Compound, Theory, Remark, Result
"fluorite-type PtIn2(111) with a fcc Pt(100) overlayer, fit 3", r²SCAN+rVV10, -, work of separation 3.06 J m-2; shortest interatomic distance across the interface 2.53 Å; Φ(Pt) − Φ(PtIn2) 1.58 eV
CdSb-type ZnAs(001) with a rhombohedral Zr3O(10-11) overlayer, r²SCAN+rVV10, this method failed a lab check: work of separation, work of separation 2.60 J m-2